Computed values

formula & symmetry & system & method & remark & result & expt. \\
\hline
Li2Mn3F12 & R-3 & element: Li & r2SCAN+U & - & mean binding energy of lithium in the compound 5.93 eV/atom; average voltage for complete lithium deintercalation 5.93 V; volume expansion on Li insertion, relative to the empty host -1.4 %; energy above competing phases after complete Li removal 20 meV atom⁻¹; voltage averaged over the extraction of all lithium 5.93 V & - \\
P₂BrCl₇ & No. 8 & - & r2SCAN+D4 & - & calculated min. direct gap 2.66 eV & - \\
Ca2IrSi & Amm2 & - & r²SCAN & - & total magnetic moment per atom 0.00 μB/atom & - \\
αII-vanadyl phosphate & - & - & r2SCAN+U & - & total magnetic moment per atom 0.00 μB/atom & - \\
dolomite-type MgCd(CO3)2 & R-3 & - & r²SCAN & - & G 52 GPa; Young's modulus (Y) 134 GPa & - \\
YbNi₄B & No. 191 & - & r²SCAN & - & mass per unit volume 9.65 g/cm^3; decomposition energy ΔE_d (compound minus competing phases) -28 meV atom⁻¹; atomization energy per atom 4.86 eV/atom; Fermi-level density of states 1.05 per eV per atom & - \\
BiCdO2I & P4mm & - & r2SCAN+rVV10 & - & total magnetic moment per atom 0.00 μB/atom & - \\
Li₇Mn₃N₆ & No. 162 & - & r²SCAN & - & mass per unit volume 3.81 g/cm^3; decomposition energy ΔE_d (compound minus competing phases) 138 meV atom⁻¹; atomization energy per atom 3.60 eV/atom; Fermi-level density of states 0.24 per eV per atom & - \\
Ba₄Cu₃ReO₁₂ & No. 166 & - & GGA-PBEsol & - & maximum local moment m_max 0.89 μ_B; J_s 0.00 T; E(lowest non-FM order) − E(FM) -20 meV per magnetic atom & - \\
CdSiF6 & R-3 & - & HSE & - & calculated bandgap 7.42 eV & - \\
cesium tribromide & No. 140 & - & diffusion Monte Carlo on cohesion (with LDA's fixed nodes) & - & DMC cohesive energy 2.24 eV/atom & - \\
LiSrAlAs2 & Pmc21 & - & HSE & - & calculated bandgap 1.27 eV & - \\
CoMoCl6 & C2 & - & r2SCAN+U & the magnetic order is undecided & maximum local moment m_max 2.65 μ_B; J_s 0.00 T; E(lowest non-FM order) − E(FM) -11 meV per magnetic atom & - \\
silica & No. 122 & - & DD-r2SCANH & - & offset of the lowest direct gap above the band gap computed with DD-r²SCANH 0.00 eV & - \\
thallium cadmium fluoride & No. 167 & - & HSE & - & atomic volume 17.4 Å3/atom & - \\
barium peroxide & No. 194 & - & r²SCAN & - & heat of formation -2.02 eV/atom & BaO2 (tetragonal, I4/mmm): formation enthalpy = -630 kJ/mol (298 K) \\
rock-salt strontium sulfide & - & - & r²SCAN & - & total magnetic moment per atom 0.00 μB/atom & - \\
Ba₃Os₂Tc₂O₁₂ & No. 166 & - & r²SCAN & - & mass per unit volume 7.85 g/cm^3; decomposition energy ΔE_d (compound minus competing phases) 67 meV atom⁻¹; atomization energy per atom 5.64 eV/atom & - \\
V₆S₅Cl₂ & No. 8 & - & r²SCAN & - & heat of formation -1.41 eV/atom & - \\
CuCo2S4 & Fd-3m & - & r²SCAN & - & heat of formation -0.52 eV/atom & - \\
CeHf3N5 & Cmcm & - & GGA-PBE & - & atomic volume 12.8 Å3/atom & - \\
MnMoBr6 & R3 & - & r2SCAN+U+rVV10 & - & heat of formation -0.89 eV/atom & - \\
cubic zinc cyanide & No. 215 & - & r²SCAN & - & atomic volume 20.4 Å3/atom & - \\
BaEu2(BO3)2 & C2 & - & r²SCAN & - & total magnetic moment per atom 1.27 μB/atom & - \\